DFT results

WAlO4 (Cmmm) by HSE06 hybrid DFT -> density of states N(E) averaged over approximately EF ± 0.2 eV 0.046 states/eV per atom
Ca3MnGa3Ge2, (10-10) film, about 12 Å thick (on the ordered crystal's own axes), with Mg for the outermost Ca by HSE06 hybrid DFT -> density of states N(E) averaged over approximately EF ± 0.2 eV 0.293 states/eV per atom, spin polarisation of the electronic states near the Fermi level -16.23 %, maximum local spin moment 4.069 μ_B
Ca6AuSb2 (P-62m), (10-10) surface, 7.1 Å film by r2SCAN meta-GGA -> density of states N(E) averaged over approximately EF ± 0.2 eV 0.583 states/eV per atom
Cu5Ge (copper germanide) (Cmmm, #65), (100) surface plane, d_slab = 7.3 Å by DFT (PBEsol) -> density of states N(E) averaged over approximately EF ± 0.2 eV 0.325 states/eV per atom
MgAuSb (F-43m), (110) surface, 11.4 Å film by v2-sregTM -> density of states N(E) averaged over approximately EF ± 0.2 eV 0.218 states/eV per atom
Ta3Mo4Cr (P4/mmm), (110) surface, 11.1 Å film by HSEsol -> density of states N(E) averaged over approximately EF ± 0.2 eV 0.606 states/eV per atom
Hf2Te3 (hafnium telluride) (P21/m, #11), (100) surface plane, d_slab = 13.9 Å by r2SCAN meta-GGA (remark: doubtful) -> density of states N(E) averaged over approximately EF ± 0.2 eV 0.218 states/eV per atom
S4SbV (C2/m, #12), ultrathin sheet, 1L by r2SCAN+D3(BJ) -> density of states N(E) averaged over approximately EF ± 0.2 eV 0.320 states/eV per atom, spin polarisation of the electronic states near the Fermi level 80.47 %, maximum local spin moment 1.619 μ_B